Task: estimate the PBEsol result for B1 Ga1 P2 [R3m] (uniaxial [11-20] strain of +3%).
Answer: transverse speed of sound in a polycrystal 4.566 km/s and elastic Debye temperature 596.7 K

Task: estimate the PBEsol result for ordered Ga0.5Al0.5N [P4/mmm] (biaxially strained by -2.4% in the (001) plane).
Answer: transverse speed of sound in a polycrystal 5.805 km/s and elastic Debye temperature 930.6 K

Q: What does PBEsol give for LaPd [Cmcm]?
A: The transverse speed of sound in a polycrystal is 1.536 km/s and the elastic Debye temperature is 177.7 K.

Q: What does PBEsol give for Hf2 N4 Ti1 V1 [I4/mmm] (remark: not the ground state)?
A: The transverse speed of sound in a polycrystal is 4.054 km/s and the elastic Debye temperature is 613.9 K.

Q: What does PBEsol give for orthorhombic CaBr2?
A: The transverse speed of sound in a polycrystal is 1.717 km/s and the elastic Debye temperature is 179.9 K.

Task: estimate the LDA result for Al3 As2 Sb1 [I-4m2].
Answer: transverse speed of sound in a polycrystal 3.019 km/s and elastic Debye temperature 345.6 K

Q: What does PBEsol give for SnSi3 [P-4m2] (-2.4% uniaxial strain along [100])?
A: The transverse speed of sound in a polycrystal is 3.459 km/s and the elastic Debye temperature is 403.5 K.

Task: estimate the PBEsol result for ordered Cd0.75Hg0.25Te [P-43m].
Answer: transverse speed of sound in a polycrystal 1.478 km/s and elastic Debye temperature 152.3 K

Task: estimate the PBEsol result for layered LiRhO2 (biaxially strained by -1% in the (0001) plane).
Answer: transverse speed of sound in a polycrystal 2.846 km/s and elastic Debye temperature 452.8 K

Q: What does PBEsol give for ordered In0.5Ga0.5P [P3m1] (uniaxial [0001] strain of +2.4%)?
A: The transverse speed of sound in a polycrystal is 2.975 km/s and the elastic Debye temperature is 346.3 K.

Q: What does PBEsol give for B1 Ga1 P1 Sb1 [P3m1]?
A: The transverse speed of sound in a polycrystal is 3.578 km/s and the elastic Debye temperature is 441.9 K.

Task: estimate the PBE result for ordered CsI0.25Cl0.75 [Im-3m].
Answer: transverse speed of sound in a polycrystal 1.473 km/s and elastic Debye temperature 144.6 K

Task: estimate the PET-OMAD-S (machine-learned potential) result for ZnHgS2 [P-4m2].
Answer: transverse speed of sound in a polycrystal 1.942 km/s and elastic Debye temperature 231.6 K

Task: estimate the PBEsol result for Cs3RbCl4 [Pm-3m].
Answer: transverse speed of sound in a polycrystal 1.468 km/s and elastic Debye temperature 143.0 K

Experimentally, unstrained GaSb (F-43m) has a transverse speed of sound of 2.52 km/s and a Debye temperature of 267 K.
Task: estimate the PBEsol result for zinc-blende GaSb (biaxially strained by -1.2% in the (001) plane).
Answer: transverse speed of sound in a polycrystal 2.347 km/s and elastic Debye temperature 255.5 K

Q: What does PBEsol give for ordered K2Se0.25S0.75 [Pm-3m]?
A: The transverse speed of sound in a polycrystal is 2.196 km/s and the elastic Debye temperature is 226.3 K.

Q: What does PBEsol give for Ca3MgS4 [Pm-3m]?
A: The transverse speed of sound in a polycrystal is 4.037 km/s and the elastic Debye temperature is 480.0 K.

Task: estimate the PET-OMAD-S (machine-learned potential) result for ordered Cs0.5Rb0.5F [P4/mmm].
Answer: transverse speed of sound in a polycrystal 1.702 km/s and elastic Debye temperature 195.1 K

Q: What does PET-MAD-S 1.6 (machine-learned potential) give for Cu1 Ir3 [Pm-3m]?
A: The transverse speed of sound in a polycrystal is 2.383 km/s and the elastic Debye temperature is 331.3 K.

Q: What does LDA give for Al2 As1 In1 P2 [I-4m2]?
A: The transverse speed of sound in a polycrystal is 3.268 km/s and the elastic Debye temperature is 385.8 K.

Q: What does PBEsol give for NaLi3H4 [Pm-3m]?
A: The transverse speed of sound in a polycrystal is 5.699 km/s and the elastic Debye temperature is 874.5 K.

Task: estimate the PBEsol result for Al1 In2 P3 [I-4m2].
Answer: transverse speed of sound in a polycrystal 2.959 km/s and elastic Debye temperature 342.7 K

Q: What does LDA give for NiCuAl [Imm2]?
A: The transverse speed of sound in a polycrystal is 2.779 km/s and the elastic Debye temperature is 414.3 K.

Task: estimate the PBEsol result for Ga1 H1 Sn1 Sr1 [P3m1] (uniaxial [0001] strain of +4.5%).
Answer: transverse speed of sound in a polycrystal 2.398 km/s and elastic Debye temperature 281.3 K